Simulation summary

r²SCAN with HSE06 band edges run on interface between Al₃Ir and a-ZrO₂ (remark: a learned potential made the glass; doubtful) finished: hole barrier = 4.25 eV
r²SCAN+rVV10 run on AgCoO₂(0001) deposited on InGaO₃(0001) finished: work of separation = 0.936 J/m², shortest distance across = 2.06 Å, interface dipole = 0.0155 eV
r²SCAN+rVV10 with HSE06 band edges run on vertical SrFI/In2Se3-tet heterostructure of monolayers (remark: this method failed a lab check: barrier for holes) finished: hole barrier from the lower sheet into the upper = 1.72 eV
r²SCAN with HSE06 band edges run on La/Cd₂SeTe(110) (remark: this method failed a lab check: a barrier's change between two contacts on one III–V crystal; this method failed a lab check: a barrier's change between two nitrides or other such compounds on Si or Ge) finished: electron barrier = -0.255 eV, hole barrier = 1.35 eV